Calculations on the decomposition of surface-bound MoO₂Cl₂ to surface-bound MoO₂Cl and Cl on Mo(321) with 12.6 coadsorbed NH per nm² (1.11 nm² cell) with harmonic transition-state theory on optB88-vdW//rev-vdW-DF2 (remark: the same calculation in rev-vdW-DF2 missed its lab check on clean surfaces' barriers; a bond is so stretched that an adsorbate may be little more than its pieces; it may split as it lands; the saddle has no imaginary mode on a rigid slab; may be too fast, as any rise to the separated fragments isn't counted) yield a log10 kf(200 °C) in s⁻¹ of 12.2, a log10 kf(300 °C) in s⁻¹ of 12.3 and a log10 kf(400 °C) in s⁻¹ of 12.3.

With harmonic transition-state theory on rev-vdW-DF2, we obtain for the elementary step CH₃CH(CH₃)OH* → CH₃C(CH₃)OH* + H* on Cl-covered Rh(111) with 6.0 preadsorbed Cl atoms per nm² (1.01 nm² cell) (remark: this method missed its lab check on clean surfaces' barriers; the barrier may be too high, as the path starts above the reactants' lowest state; the barrier may be too low, as DFT didn't follow the whole path; may be too fast, as any rise to the separated fragments isn't counted) a log10 kf(200 °C) in s⁻¹ of 3.5, a log10 kf(300 °C) in s⁻¹ of 5.1 and a log10 kf(400 °C) in s⁻¹ of 6.2.

With harmonic transition-state theory on rev-vdW-DF2, we obtain for the reaction H2O* → OH* + H* on Ru(10-15) precovered with 1.2 dmbd per nm² (1.69 nm² cell, dmbd: 2,3-dimethylbutadiene) (remark: this method missed its lab check on clean surfaces' barriers) a log10 kf(200 °C) in s⁻¹ of 9.5, a log10 kf(300 °C) in s⁻¹ of 10.1, a log10 kf(400 °C) in s⁻¹ of 10.5 and a lg(k_rev/s⁻¹) at 300 °C, site-normalised, unit coverages of 1.3.

Calculations on c-[CCH(O)CH₂CH₂CHCHCH₂CH₂]* + O* → c-[CCH(O)CH₂CH₂CCHCH₂CH₂]* + OH* on Ir(100) with harmonic transition-state theory on RPBE//rev-vdW-DF2 yield a base-10 logarithm of the per-site forward rate constant in s⁻¹ at 200 °C and unit coverages of 0.2, a base-10 logarithm of the per-site forward rate constant in s⁻¹ at 300 °C and unit coverages of 2.5, a base-10 logarithm of the per-site forward rate constant in s⁻¹ at 400 °C and unit coverages of 4.1 and a lg(k_rev/s⁻¹) at 300 °C, site-normalised, unit coverages of -2.5.